the reaction 2 Ni(CH2CHCH2)Cp(g) + SiH4(g) → Ni2Si(s) + 2 CpH(g) + 2 CH3CHCH2(g) by CCSD(T) with measured sublimation enthalpies and rev-vdW-DF2's formation energy of the solid → reaction enthalpy at 298 K -2.89 eV
chlorine at the (11-21)[1-100] symmetric tilt grain boundary in hcp ruthenium, 1 solute atom per 0.84 nm² by DFT-r2SCAN (remark: only its sign was checked against measurements; the host has moments that may be an artifact) → Rice-Wang change in the work of separation per solute atom (negative if embrittling) (solute left where the cleavage finds it) -5.05 eV, change in the work of separation per area (solute left where the cleavage finds it) -0.97 J/m²